Computed values

compound & system & functional & remark & result \\
\hline
non-crystalline InGaZnO4 & Zn atom (bonded to 4 O at 1.94 to 2.00 Å), undefected host, quenched structure no. 8 & LAK on r²SCAN geometries & such values missed their lab check; a learned potential made the glass & quadrupole coupling C_Q of ⁶⁷Zn 17.1 MHz \\
amorphous Ga-Zn oxide (Ga:Zn = 1:5) & Zn atom (bonded to 3 O; to 4 O without the defect; 1.52 Å from the defect) at an O vacancy (charge 0; the missing O was bonded to 4 Zn; nearest metals Zn at 1.5 Å, Zn at 1.6 Å, Zn at 2.3 Å, Zn at 2.4 Å and Zn at 3.6 Å) & HSE06 on r²SCAN geometries & such values missed their lab check; a learned potential made the glass & quadrupole coupling C_Q of ⁶⁷Zn -12.0 MHz \\
amorphous In-Zn oxide (In:Zn = 1:5) & Zn atom (neighbours O at 1.99, 2.00 and 2.04 Å; H at 1.66 Å; nearest metal Zn at 2.97 Å; 1.66 Å from the defect) at interstitial H (charge -1; as H on metal; nearest metals Zn at 1.7 Å, Zn at 1.7 Å, In at 2.7 Å, In at 3.0 Å and Zn at 3.0 Å) & HSE06 on r²SCAN geometries & such values missed their lab check; a learned potential made the glass; usually not the lowest form at this charge & quadrupole coupling C_Q of ⁶⁷Zn -18.8 MHz; field-gradient asymmetry η 0.47 \\
amorphous phase of In-Ga-Zn-O with 2:2:1 cation stoichiometry & Zn atom (bonded to 5 O at 1.92 to 2.29 Å), undefected host, quenched structure no. 4 & r²SCAN & such values missed their lab check; a learned potential made the glass & quadrupole coupling C_Q of ⁶⁷Zn 21.9 MHz; field-gradient asymmetry η 0.60 \\
amorphous In-Zn-O with In:Zn = 1:3 & Zn atom (bonded to 3 O; to 4 O without the defect; 1.61 Å from the defect) at an O vacancy (charge 0; the missing O was bonded to 1 In and 3 Zn; nearest metals Zn at 1.6 Å, Zn at 1.8 Å, In at 1.9 Å, Zn at 3.1 Å and Zn at 3.2 Å) & r²SCAN & such values missed their lab check; a learned potential made the glass; it may ionize in a larger cell & quadrupole coupling C_Q of ⁶⁷Zn 24.7 MHz; field-gradient asymmetry η 0.50 \\
amorphous phase of In-Ga-Zn-O with 1:3:6 cation stoichiometry & Zn atom (bonded to 4 O; 2.55 Å from the defect) at interstitial H (charge -1; as H on metal; nearest metals Ga at 1.6 Å, Zn at 1.9 Å, Zn at 2.6 Å, Ga at 2.7 Å and Ga at 3.1 Å) & LAK on r²SCAN geometries & such values missed their lab check; a learned potential made the glass; usually not the lowest form at this charge & quadrupole coupling C_Q of ⁶⁷Zn -17.9 MHz \\
amorphous phase of In-Ga-Zn-O with 1:3:2 cation stoichiometry & Zn atom (bonded to 4 O at 1.89 to 2.07 Å), undefected host, quenched structure no. 7 & r²SCAN & such values missed their lab check; a learned potential made the glass & quadrupole coupling C_Q of ⁶⁷Zn -18.3 MHz; field-gradient asymmetry η 0.54 \\
amorphous In-Ga-Zn oxide (In:Ga:Zn = 2:1:3) & Zn atom (bonded to 4 O at 1.90 to 2.02 Å), defect-free, quenched sample 2 & HSE06 on r²SCAN geometries & such values missed their lab check; a learned potential made the glass & quadrupole coupling C_Q of ⁶⁷Zn -23.0 MHz \\